Simulation summary

| Compound | Space group | Case | Method | Remark | Barrier to splitting gaseous N2 by a learned potential, which relaxed the structures [eV] |
|---|---|---|---|---|---|
| Co23B6 | Fm-3m | (111) surface | PET-MAD, on structures that it relaxed and DFT didn't | on (111), with the saddle 0.78 eV below the gas | 0.00 |